Calculated properties

compound & space group & case & method & DOS within ~0.4 eV of E$_{F}$ [states/eV per atom] \\
\hline
Hf3CN2 & I4/mmm & - & DFT (PBE) & 0.226 \\
bcc Ti & - & - & DFT (PBE) & 2.295 \\
MoSiC2 & P63mc & Al substituting for Si, 1 in 8 & DFT (PBEsol) & 0.444 \\
monoclinic Ag$_{9}$In$_{2}$Sn & #10 & neutral indium vacancy (VIn), 24-atom simulation cell & DFT (r2SCAN) & 0.292 \\